When CrRu2ZnGa (space group Pmmn) (2 + 2 superlattice) is calculated with r²SCAN, the mean separation ⟨d⟩ between gallium and its 12 closest neighbors is 2.726 Å. When ordered Hf0.5Ti0.5In0.5Al0.25Ga0.25 (space group Pmm2, no. 25) (1/1 superlattice) is calculated with r²SCAN, the mean separation ⟨d⟩ between gallium and its 12 closest neighbors is 2.887 Å.